DFT results

formula & symmetry & measured & method & remark & E_f [eV per atom] \\
\hline
triclinic Cu2MgSiS2TeSe & P1, #1 & - & PBEsol & - & -0.54 \\
cubic ZnNiRhSc & F-43m, #216 & - & vdW-DF-cx & - & -0.60 \\
orthorhombic ZnMg6O7 & Immm, #71 & - & r2SCAN & - & -2.83 \\
rhombohedral PbBaTe2 & R-3m, #166 & - & PBEsol & - & -1.04 \\
rhombohedral Al7As2Sb5 & R3m, #160 & - & MACE-MPA-0+D3(BJ) (machine-learned potential) & - & -0.15 \\
cubic Zn3Hf & Pm-3m, #221 & - & LDA & - & -0.21 \\
rhombohedral BiLi2NaBr6 & R-3, #148 & - & r2SCAN+D3(BJ)-ATM & - & -1.55 \\
tetragonal AlCuFe & P4/nmm, #129 & - & SevenNet-0 (machine-learned potential) & - & -0.25 \\
rhombohedral Be4CdS2Se3 & R3m, #160 & - & LDA & - & -0.82 \\
monoclinic Os2Ca2Ge2C & C2/m, #12 & - & LDA & doubtful: it includes the strain energy of another functional's geometry & -0.42 \\
orthorhombic CdBeO2 & Pmn2_1, #31 & - & BLYP & - & -1.84 \\
Au2In2TeSe3 & C2 & - & HSE06 & - & -0.38 \\
hexagonal barium aluminum oxide & P6_322, #182 & BaAl2O4 (P63): formation enthalpy = -2326 kJ/mol & SevenNet-0 (machine-learned potential) & - & -3.10 \\
trigonal Zn4Mg2SeS4Te & P3, #143 & - & r2SCAN & - & -1.09 \\
tetragonal RhFe2Mn & I4/mmm, #139 & - & r2SCAN & doubtful: it relaxed to a cell whose proportions differ from the given one's by over 8% & -0.02 \\
tetragonal ZnK2MgH5F & I4mm, #107 & - & PBEsol & - & -0.65 \\
monoclinic vanadium(V) sulfide & P2_1/m, #11 & - & LDA & doubtful: it includes the strain energy of another functional's geometry & -0.66 \\
trigonal MoVP2 & P-3m1, #164 & - & RPA@r2SCAN & - & -0.75 \\
trigonal La3Sb2Te & P-3m1, #164 & - & SevenNet-0 (machine-learned potential) & - & -1.44 \\
trigonal BaRbSbCl6 & P312, #149 & - & r2SCAN+rVV10 & - & -1.94 \\
orthorhombic ordered SnSe0.75Te0.25 & Cmmm, #65 & - & SevenNet-l3i5 (machine-learned potential) & - & -0.39 \\
orthorhombic B3N2P & C222, #21 & - & PET-MAD-S 1.6 (machine-learned potential) & - & -0.52 \\
La2Sn3SiSb2 & Fmmm & - & HSE06 & - & -0.49 \\
monoclinic SnTiS3Se & Cm, #8 & - & r2SCAN & doubtful: it includes the strain energy of another functional's geometry & -0.91 \\